Simulation summary

ZrTa₂C₃ (space group Pmmn), neutral C self-interstitial (Cᵢ), 24-atom cell, from the pure elements by PBE → formation enthalpy 4.27 eV